First-principles data

A substitutional As impurity at the Te site (site 2 of 2) in WMo₂Se₂Te₄ in P-6m2 (1/16 substitution) was studied in TM (remark: doubtful: it includes the strain energy of another functional's geometry), where its energy of substitution equals 0.78 eV.